Simulation summary

r²SCAN predicts that GaScMnS4 (space group Pnma, No. 62) has a mean phonon frequency (Mn) of 132 cm-1, a mean phonon frequency (Sc) of 196 cm-1, a mean phonon frequency (Ga) of 181 cm-1 and a mean phonon frequency (S) of 242 cm-1.
r²SCAN gives Na3GaH2P2O9 (space group C2/m, No. 12) a mean phonon frequency (Na) of 188 cm-1, a mean phonon frequency (Ga) of 233 cm-1, a mean phonon frequency (H) of 1641 cm-1, a mean phonon frequency (P) of 643 cm-1 and a mean phonon frequency (O) of 500 cm-1.